Computed values

We ran r2SCAN+D3(BJ) on the (100) surface plane of Mg3RuC4 (Immm) (5.1 Å slab) and found that its work function φ is 3.92 eV.

We ran optB88-vdW on neutral v_Al in alpha-calcium pentafluoroaluminate (vs. pure elements, 28 atoms/cell) (remark: doubtful: it includes the strain energy of another functional's geometry) and found that its E_f is 16.77 eV.